First-principles data

| crystal | symmetry | system | method | maximum local spin moment [μ_B] |
|---|---|---|---|---|
| MnTe₂ | P-3m1, #164 | vanadium incorporated on the Mn sublattice, 1 of 9 replaced | HSE03 | 4.103 |
| MnAg₂F₆ | C2/m, #12 | - | PBEsol | 2.554 |
| Mn₂CdBr₆ | C2/m, #12 | - | TM | 4.456 |
| PdGdKO₃ | C2/m, #12 | - | HSE06 | 6.924 |